Computed values

With a dielectric-dependent hybrid+SOC, we obtain for the β-(In0.25Ga0.75)2O3/β-(In0.125Ga0.875)2O3 heterojunction, (−201) orientation, at the in-plane lattice constant of β-(In0.125Ga0.875)2O3 a conduction band discontinuity ΔEc (positive if higher in β-(In0.125Ga0.875)2O3) of 0.0684 eV, a computed Eg(β-(In0.25Ga0.75)2O3) of 4.54 eV and a computed Eg(β-(In0.125Ga0.875)2O3) of 4.76 eV. Calculations on the CdSSe (Se content 37.5%)/Hg0.0625Cd0.9375S0.25Se0.75 heterojunction, (001) orientation, at the in-plane lattice constant of ZnTe with HSE06+SOC yield a conduction band discontinuity ΔEc (positive if higher in Hg0.0625Cd0.9375S0.25Se0.75) of -0.146 eV, a valence band discontinuity ΔEv (positive if higher in CdS0.625Se0.375) of -0.153 eV, a computed Eg(CdS0.625Se0.375) of 1.67 eV and a computed Eg(Hg0.0625Cd0.9375S0.25Se0.75) of 1.37 eV. With HSE06+SOC, we obtain for the InAlAs (In content 81.25%)/In0.25Al0.75As0.25Sb0.75 heterojunction, (001) orientation, at the in-plane lattice constant of In0.875Al0.125As a conduction band discontinuity ΔEc (positive if higher in In0.25Al0.75As0.25Sb0.75) of 1.10 eV, a valence band discontinuity ΔEv (positive if higher in In0.8125Al0.1875As) of -0.375 eV, a computed Eg(In0.8125Al0.1875As) of 0.676 eV and a computed Eg(In0.25Al0.75As0.25Sb0.75) of 1.40 eV. Calculations on Zn0.4375Cd0.5625Se/Hg0.5625Cd0.4375S0.875Se0.125 on InP(001) with HSE06+SOC yield a conduction band discontinuity ΔEc (positive if higher in Hg0.5625Cd0.4375S0.875Se0.125) of -0.809 eV, a valence band discontinuity ΔEv (positive if higher in Zn0.4375Cd0.5625Se) of 0.0877 eV, a computed Eg(Zn0.4375Cd0.5625Se) of 1.68 eV and a computed Eg(Hg0.5625Cd0.4375S0.875Se0.125) of 0.964 eV. With HSE06+SOC, we obtain for GaAs0.25Sb0.75/AlAs on In0.9375Al0.0625P(110) a conduction band discontinuity ΔEc (positive if higher in AlAs) of 0.00134 eV, a valence band discontinuity ΔEv (positive if higher in GaAs0.25Sb0.75) of 1.14 eV, a computed Eg(GaAs0.25Sb0.75) of 0.690 eV and a computed Eg(AlAs) of 1.83 eV. With a dielectric-dependent hybrid+SOC, we obtain for the β-(Al0.125Ga0.875)2O3/β-(Al0.75Ga0.25)2O3 heterojunction, (010) orientation, at the in-plane lattice constant of β-Al0.75Ga1.25O3 a conduction band discontinuity ΔEc (positive if higher in β-(Al0.75Ga0.25)2O3) of 1.27 eV, a computed Eg(β-(Al0.125Ga0.875)2O3) of 5.42 eV and a computed Eg(β-(Al0.75Ga0.25)2O3) of 6.86 eV. With HSE06+SOC, we obtain for the AlGaN (Al content 12.5%)/InGaN (In content 25%) heterojunction, (0001) orientation, at the in-plane lattice constant of GaN a conduction band discontinuity ΔEc (positive if higher in In0.25Ga0.75N) of -0.802 eV, a computed Eg(Al0.125Ga0.875N) of 3.47 eV and a computed Eg(In0.25Ga0.75N) of 2.30 eV. Calculations on ZnTe/MgSe0.625Te0.375 on GaSb(110) with HSE06+SOC yield a conduction band discontinuity ΔEc (positive if higher in MgSe0.625Te0.375) of -0.135 eV, a valence band discontinuity ΔEv (positive if higher in ZnTe) of 1.03 eV, a computed Eg(ZnTe) of 1.95 eV and a computed Eg(MgSe0.625Te0.375) of 2.84 eV. With HSE06+SOC, we obtain for the SiGe (Ge content 25%)/Ge heterojunction, (001) orientation, at the in-plane lattice constant of Si0.75Ge0.25 a conduction band discontinuity ΔEc (positive if higher in Ge) of 0.348 eV, a valence band discontinuity ΔEv (positive if higher in Si0.75Ge0.25) of -0.784 eV, a computed Eg(Si0.75Ge0.25) of 1.02 eV and a computed Eg(Ge) of 0.583 eV. Calculations on Si0.625Ge0.375/Si0.8125Ge0.1875 on Si0.75Ge0.25(001) with HSE06+SOC yield a conduction band discontinuity ΔEc (positive if higher in Si0.8125Ge0.1875) of -0.139 eV, a valence band discontinuity ΔEv (positive if higher in Si0.625Ge0.375) of 0.170 eV, a computed Eg(Si0.625Ge0.375) of 0.976 eV and a computed Eg(Si0.8125Ge0.1875) of 1.01 eV. With HSE06+SOC, we obtain for the InGaAs (In content 56.25%)/In0.125Al0.75Ga0.125As0.6875Sb0.3125 heterojunction, (001) orientation, at the in-plane lattice constant of InP a conduction band discontinuity ΔEc (positive if higher in In0.125Al0.75Ga0.125As0.6875Sb0.3125) of 0.948 eV, a valence band discontinuity ΔEv (positive if higher in In0.5625Ga0.4375As) of 0.0620 eV, a computed Eg(In0.5625Ga0.4375As) of 0.601 eV and a computed Eg(In0.125Al0.75Ga0.125As0.6875Sb0.3125) of 1.61 eV. Calculations on the In0.5Al0.3125Ga0.1875As/GaAsSb (Sb content 93.75%) heterojunction, (001) orientation, at the in-plane lattice constant of InP with HSE06+SOC yield a conduction band discontinuity ΔEc (positive if higher in GaAs0.0625Sb0.9375) of 0.568 eV, a valence band discontinuity ΔEv (positive if higher in In0.5Al0.3125Ga0.1875As) of -0.994 eV, a computed Eg(In0.5Al0.3125Ga0.1875As) of 1.11 eV and a computed Eg(GaAs0.0625Sb0.9375) of 0.688 eV. With HSE06+SOC, we obtain for the In0.1875Ga0.8125As0.0625Sb0.9375/AlAsSb (Sb content 87.5%) heterojunction, (001) orientation, at the in-plane lattice constant of GaSb a conduction band discontinuity ΔEc (positive if higher in AlAs0.125Sb0.875) of 0.586 eV, a valence band discontinuity ΔEv (positive if higher in In0.1875Ga0.8125As0.0625Sb0.9375) of 0.542 eV, a computed Eg(In0.1875Ga0.8125As0.0625Sb0.9375) of 0.380 eV and a computed Eg(AlAs0.125Sb0.875) of 1.51 eV. With HSE06+SOC, we obtain for Al0.5Ga0.5As0.25Sb0.75/InP on Al0.5Ga0.5As0.25Sb0.75(001) a conduction band discontinuity ΔEc (positive if higher in InP) of -0.707 eV, a valence band discontinuity ΔEv (positive if higher in Al0.5Ga0.5As0.25Sb0.75) of 0.589 eV, a computed Eg(Al0.5Ga0.5As0.25Sb0.75) of 1.26 eV and a computed Eg(InP) of 1.14 eV. Calculations on the InGaAs (In content 56.25%)/In0.125Al0.8125Ga0.0625As0.5Sb0.5 heterojunction, (001) orientation, at the in-plane lattice constant of In0.125Al0.8125Ga0.0625As0.5Sb0.5 with HSE06+SOC yield a conduction band discontinuity ΔEc (positive if higher in In0.125Al0.8125Ga0.0625As0.5Sb0.5) of 1.01 eV, a valence band discontinuity ΔEv (positive if higher in In0.5625Ga0.4375As) of 0.0362 eV, a computed Eg(In0.5625Ga0.4375As) of 0.476 eV and a computed Eg(In0.125Al0.8125Ga0.0625As0.5Sb0.5) of 1.52 eV. With HSE06+SOC, we obtain for the Ge/SiGe (Ge content 37.5%) heterojunction, (001) orientation, at the in-plane lattice constant of Si0.375Ge0.625 a conduction band discontinuity ΔEc (positive if higher in Si0.625Ge0.375) of -0.387 eV, a valence band discontinuity ΔEv (positive if higher in Ge) of 0.542 eV, a computed Eg(Ge) of 0.695 eV and a computed Eg(Si0.625Ge0.375) of 0.849 eV. With HSE06+SOC, we obtain for the GaAsSb (Sb content 68.75%)/InAlAs (In content 25%) heterojunction, (001) orientation, at the in-plane lattice constant of In0.35Ga0.65As a conduction band discontinuity ΔEc (positive if higher in In0.25Al0.75As) of 0.100 eV, a valence band discontinuity ΔEv (positive if higher in GaAs0.3125Sb0.6875) of 1.08 eV, a computed Eg(GaAs0.3125Sb0.6875) of 0.702 eV and a computed Eg(In0.25Al0.75As) of 1.88 eV. With HSE06+SOC, we obtain for the In0.1875Ga0.8125As0.5625P0.4375/InGaP (In content 31.25%) heterojunction, (001) orientation, at the in-plane lattice constant of GaAs a conduction band discontinuity ΔEc (positive if higher in In0.3125Ga0.6875P) of 0.204 eV, a valence band discontinuity ΔEv (positive if higher in In0.1875Ga0.8125As0.5625P0.4375) of 0.234 eV, a computed Eg(In0.1875Ga0.8125As0.5625P0.4375) of 1.52 eV and a computed Eg(In0.3125Ga0.6875P) of 1.96 eV. With a dielectric-dependent hybrid+SOC, we obtain for β-In0.25Ga1.75O3/β-AlGaO3 on β-Al0.5In0.25Ga1.25O3(010) a conduction band discontinuity ΔEc (positive if higher in β-AlGaO3) of 1.27 eV, a computed Eg(β-In0.25Ga1.75O3) of 4.82 eV and a computed Eg(β-AlGaO3) of 6.06 eV. With HSE06+SOC, we obtain for the In0.5Al0.125Ga0.375As/Al0.0625Ga0.9375As0.75Sb0.25 heterojunction, (001) orientation, at the in-plane lattice constant of In0.375Al0.625As a conduction band discontinuity ΔEc (positive if higher in Al0.0625Ga0.9375As0.75Sb0.25) of 0.231 eV, a valence band discontinuity ΔEv (positive if higher in In0.5Al0.125Ga0.375As) of -0.274 eV, a computed Eg(In0.5Al0.125Ga0.375As) of 0.874 eV and a computed Eg(Al0.0625Ga0.9375As0.75Sb0.25) of 0.830 eV. With HSE06+SOC, we obtain for the In0.25Ga0.75As0.75Sb0.25/In0.0625Al0.625Ga0.3125As0.4375Sb0.5625 heterojunction, (001) orientation, at the in-plane lattice constant of InP a conduction band discontinuity ΔEc (positive if higher in In0.0625Al0.625Ga0.3125As0.4375Sb0.5625) of 0.823 eV, a valence band discontinuity ΔEv (positive if higher in In0.25Ga0.75As0.75Sb0.25) of 0.0892 eV, a computed Eg(In0.25Ga0.75As0.75Sb0.25) of 0.534 eV and a computed Eg(In0.0625Al0.625Ga0.3125As0.4375Sb0.5625) of 1.45 eV. Calculations on the InGaAs (In content 43.75%)/In0.1875Al0.8125As0.75Sb0.25 heterojunction, (001) orientation, at the in-plane lattice constant of In0.5Al0.5As with HSE06+SOC yield a conduction band discontinuity ΔEc (positive if higher in In0.1875Al0.8125As0.75Sb0.25) of 0.860 eV, a valence band discontinuity ΔEv (positive if higher in In0.4375Ga0.5625As) of 0.136 eV, a computed Eg(In0.4375Ga0.5625As) of 0.645 eV and a computed Eg(In0.1875Al0.8125As0.75Sb0.25) of 1.64 eV. Calculations on the In0.1875Ga0.8125As0.5625P0.4375/AlGaAs (Al content 50%) heterojunction, (001) orientation, at the in-plane lattice constant of GaAs with HSE06+SOC yield a conduction band discontinuity ΔEc (positive if higher in Al0.5Ga0.5As) of 0.309 eV, a valence band discontinuity ΔEv (positive if higher in In0.1875Ga0.8125As0.5625P0.4375) of 0.125 eV, a computed Eg(In0.1875Ga0.8125As0.5625P0.4375) of 1.52 eV and a computed Eg(Al0.5Ga0.5As) of 1.96 eV. With HSE06+SOC, we obtain for the AlGaN (Al content 18.75%)/AlGaN (Al content 56.25%) heterojunction, (0001) orientation, at the in-plane lattice constant of AlN a conduction band discontinuity ΔEc (positive if higher in Al0.5625Ga0.4375N) of 0.467 eV, a computed Eg(Al0.1875Ga0.8125N) of 3.69 eV and a computed Eg(Al0.5625Ga0.4375N) of 4.54 eV.